We ran DFT-r2SCAN on CuNa2CsO2 [No. 139] and found that its calculated lowest direct band-gap energy E_dir is 2.622 eV. When GaYAg2Se4 [No. 82] is calculated with DFT-PBEsol, the calculated lowest direct band-gap energy E_dir is 1.236 eV. We ran DFT-PBEsol on MgHgGe2As3P [P1] and found that its calculated lowest direct band-gap energy E_dir is 0.200 eV. When Pt4S3Se3Te2 [No. 156] is calculated with r2SCAN+rVV10 (remark: doubtful: the gap is so narrow that the bands may be crossed or inverted), the calculated lowest direct band-gap energy E_dir is 0.931 eV. When PtCs2F4Cl2 [No. 139] (+2% strain along [001], no Poisson relaxation) is calculated with DFT-HSE06, the calculated lowest direct band-gap energy E_dir is 3.643 eV. When Ga5As3Sb2 [No. 119] (constrained to the In5As3Sb2 lattice) is calculated with revPBE0, the calculated lowest direct band-gap energy E_dir is 0.483 eV. In the lab, GaAs0.6Sb0.4 (alloy, F-43m) shows a band gap of 0.95 eV (298 K, E0 transition; flash-evaporated films and bulk samples, optical measurement). When TiGa2MgO6 [No. 146] (constrained to the MgAl2TiO6 lattice) is calculated with DD-PBE0, the calculated lowest direct band-gap energy E_dir is 6.085 eV. We ran DD-r2SCANH on hexagonal GaInO3 and found that its calculated lowest direct band-gap energy E_dir is 4.582 eV. In experiments on GaInO3 (β-Ga2O3 type, C2/m), the band gap is 3.3 eV (approximate). We ran r2SCAN0+SOC on WPtSrO6 [No. 149] and found that its calculated lowest direct band-gap energy E_dir is 4.230 eV. When K2GeBr4 [No. 12] (constrained to the K2SnBr4 lattice) is calculated with GW (G₀W₀@PBEsol), the calculated lowest direct band-gap energy E_dir is 3.967 eV. When Ge2Si5C [No. 25] is calculated with HISS (remark: doubtful), the calculated lowest direct band-gap energy E_dir is 0.597 eV. We ran rVV10 on CdSbO2F [No. 11] (+1% equibiaxial strain in (100), other strain components zero) and found that its calculated lowest direct band-gap energy E_dir is 2.077 eV. When Ag2VPO6 [C2/m] (at 8 GPa) is calculated with r2SCAN+D3(BJ)-ATM, the calculated lowest direct band-gap energy E_dir is 1.968 eV. When LaLiTe2 [No. 156] is calculated with DFT-HSE06, the calculated lowest direct band-gap energy E_dir is 2.767 eV and the directionally averaged hole effective mass (harmonic mean) is 0.486 m₀. When VK3O4 [No. 121] is calculated with mBJ, the calculated lowest direct band-gap energy E_dir is 4.840 eV. We ran DFT (LDA) on Al3GaSbAs3 [No. 160] and found that its calculated lowest direct band-gap energy E_dir is 0.748 eV. When AgBO2 [C2/m] is calculated with HSE12s, the calculated lowest direct band-gap energy E_dir is 3.454 eV and the directionally averaged hole effective mass (harmonic mean) is 2.173 m₀. When C6Br4O6Ru2 [No. 12] (under an applied pressure of 2 GPa) is calculated with r2SCAN+rVV10, the calculated lowest direct band-gap energy E_dir is 2.558 eV. We ran DFT-HSE06 on InTlFr2Cl6 [No. 225] and found that its calculated lowest direct band-gap energy E_dir is 4.295 eV and its directionally averaged hole effective mass (harmonic mean) is 0.666 m₀. We ran DFT-HSE06 on La2TeH4 [No. 166] and found that its calculated lowest direct band-gap energy E_dir is 2.873 eV and its directionally averaged hole effective mass (harmonic mean) is 0.608 m₀. We ran DD-r2SCANH on Sc4ZnMgO8 [No. 160] (constrained to the MgZnGa4O8 lattice) and found that its calculated lowest direct band-gap energy E_dir is 6.838 eV. We ran mTASK on SnFBr [No. 12] and found that its calculated lowest direct band-gap energy E_dir is 3.999 eV. When Al2InP2As [No. 156] (+3% (10-10) biaxial strain) is calculated with DFT-HSE06, the calculated lowest direct band-gap energy E_dir is 1.347 eV. We ran CAM-B3LYP on Al2CuAgTe4 [No. 82] (+3% (100) biaxial strain) and found that its calculated lowest direct band-gap energy E_dir is 4.287 eV. We ran PBEsol+D3(BJ) on ZnSiN2 [R-3m] (+2.4% uniaxial strain along [0001]) and found that its calculated lowest direct band-gap energy E_dir is 2.784 eV. We ran DSH on Ag2PtNiO4 [No. 10] (+3% strain along [010], no Poisson relaxation) and found that its calculated lowest direct band-gap energy E_dir is 2.323 eV. We ran DFT-HSE06 on Al2GaIn3Sb6 [No. 115] and found that its calculated lowest direct band-gap energy E_dir is 0.888 eV. When Ge4MgSSe4 [No. 160] is calculated with HISS (remark: doubtful: it relaxed to a cell whose proportions differ from the given one's by over 8%), the calculated lowest direct band-gap energy E_dir is 1.882 eV. When CdSe [P3121] is calculated with DFT-PBEsol (remark: doubtful: the gap is so narrow that the bands may be crossed or inverted), the calculated lowest direct band-gap energy E_dir is 0.381 eV. As measured, CdSe (P63mc) has a band gap of 1.7 eV (300 K). We ran DFT-HSE06 on RbMgSbI6 [P312] (at 8 GPa) and found that its calculated lowest direct band-gap energy E_dir is 2.705 eV. When Al3Ga3TeSe2S3 [No. 157] (+2% equibiaxial strain in (0001), other strain components zero) is calculated with HSE06+D3(BJ), the calculated lowest direct band-gap energy E_dir is 2.044 eV, the total energy per atom referenced to zero strain is 7.698 meV per atom and the mean in-plane stress (negative in compression) is 2.549 GPa. We ran DFT-HSE06 on ZnGeO3 [No. 38] (uniaxial strain ∥ [010]: +0.8%) and found that its calculated lowest direct band-gap energy E_dir is 3.360 eV.